First-principles data

Formula & Case & Functional & Remark & Result \\
\hline
Si(OEt)4 adsorbed on bare CoSi2(111), ending in a Si-Co-Si trilayer & coverage 0.91 per nm², intact & rev-vdW-DF2 & - & shortest bond from adsorbate Si to surface Co 2.33 Å \\
SiCl(ads) on Co(0001) & - & rev-vdW-DF2 & some starts fell apart, so it may be short-lived & shortest bond from adsorbate Si to surface Co 2.22 Å; Si-Cl bond length within the adsorbate 2.06 Å \\
SiHCl$_3$ adsorbate on the Co/Si-terminated CoSi(100) facet & - & rev-vdW-DF2 & a pose with a barely broken bond is lower; some starts fell apart, so it may be short-lived & shortest bond from adsorbate Si to surface Co 2.28 Å; shortest bond from adsorbate Cl to surface Co 2.28 Å; longest Cl-Si bond length within the adsorbate 2.41 Å; Si-H bond length within the adsorbate 1.48 Å \\